Computed values

Within r²SCAN, the hydrogen interstitial in ordered In0.2Al0.8N [I-4] (remark: may include the filling of a band) is found to have a binding energy of a single interstitial H atom of -2.64 eV.

the magnesium tin iodide MgSnI4 [P2/m] was studied in r²SCAN, where its total magnetic moment per atom equals 0.00 Bohr magnetons per atom.

pyrite-type rhodium diselenide [Pa-3] was studied in r²SCAN, where its total magnetic moment per atom equals 0.00 Bohr magnetons per atom.

Within the study of adsorption in the RPA (on RPBE's orbitals and r²SCAN+rVV10's structures), the (10-14) surface of magnesium titanium nitride MgTiN2 [R-3m] (sites: 2) is found to have an adsorption energy of CO in the random phase approximation of -0.19 eV and a RPA site-preference energy of CO (top minus best other site) of -0.57 eV.

The (11-23) surface of AgSbO3 [R-3c] was studied in r²SCAN, where its surface energy σ equals 1.03 J/m^2.

Within HSE06, the gadolinium manganese oxide Gd2Mn2O7 [P2_1] is found to have a computed VBM–CBM gap of 2.41 eV.

Within r²SCAN, La12Nb3IO28 [Pm] is found to have a formation energy per atom of -3.35 eV per atom.

Within r²SCAN+rVV10, the (310) surface of sodium tantalum selenide Na3TaSe4 [I-43m] (remark: perhaps lowered by a distortion) is found to have a surface energy σ of 0.45 J/m^2.

VO2(OH)·H2O [Pc] was studied in r²SCAN+D4, where its shear elastic modulus equals 41 GPa and its Young's modulus (Y) equals 93 GPa.

Within r²SCAN, an Y3CuSiS7(20-21) slab [P6_3] is found to have a surface energy σ of 0.76 J/m^2.

Within r²SCAN, a Na3MgAlSnO6(10-1) slab [C2] is found to have a surface energy σ of 0.87 J/m^2.

the radium cadmium oxide Ra2CdO3 [C2/c] was studied in r²SCAN+rVV10, where its formation energy per atom equals -2.20 eV per atom.

Within band alignment (HSE06, as a correction to r²SCAN+rVV10), a Li2CdSiSe4(001) slab [I-42m] (against: water) (remark: about 1.3 eV less on a face of like energy) is found to have an energy difference EC − E(H⁺/H₂) at pH 7 (HSE06, vacuum scale) of 1.94 eV.

Within r²SCAN+U, SrLaAlVO6 [I-4m2] is found to have a maximum local moment m_max of 0.76 Bohr magnetons, a saturation magnetic polarisation Js of 0.00 T and a lowest energy among non-FM spin configurations, referenced to FM of -8.8 meV per magnetic atom.

The (111) surface of mercury scandium sulfide HgSc2S4 [Fd-3m] (slab: large) was studied in the study of adsorption in HSE06 (starting from r²SCAN+rVV10's structures), where its adsorption energy E_ads of CO calculated with the HSE06 hybrid functional equals -0.61 eV.

ordered RuSe1.5S0.5 [P2_1] was studied in HSE06, where its total magnetic moment per atom equals 0.00 Bohr magnetons per atom.

The (110) surface of thallium gold selenide TlAuSe [Cmcm] was studied in r²SCAN, where its VBM depth below vacuum equals 4.71 eV.

Within r²SCAN+rVV10, NaLi10Ca4NbSi4S20 [C2] is found to have a mass density of 2.33 g/cc, a decomposition energy ΔEd (compound minus competing phases) of 24 meV per atom and an atomisation energy per atom of 4.32 eV per atom.

Within r²SCAN, Hf6Pd8Al3Sn3 [P-4m2] is found to have an incompressibility of 144 GPa.

Within r²SCAN, K5Mo4SbO16 [C2/c] is found to have a mass density of 3.65 g/cc, a decomposition energy ΔEd (compound minus competing phases) of 8 meV per atom and an atomisation energy per atom of 5.05 eV per atom.

Within PBEsol, the titanium cadmium indium boride Ti4Cd4InB6 [P3m1] is found to have a mass density of 6.86 g/cc, a decomposition energy ΔEd (compound minus competing phases) of 37 meV per atom and a DOS at the Fermi level of 0.37 per eV per atom.

Within r²SCAN, NiAs-type MnSe [P63/mmc] is found to have a mass density of 5.63 g/cc and a decomposition energy ΔEd (compound minus competing phases) of 13 meV per atom. Measurements on MnSe (cubic, Fm-3m) find a density of 5.45 g/cm³ (298 K).

The (011) surface of tantalum nitride Ta7N9 [Immm] was studied in r²SCAN, where its work function φ equals 3.99 eV.

Within r²SCAN+rVV10, Na4P2Se6 [C2/m] is found to have a formation energy per atom of -0.84 eV per atom.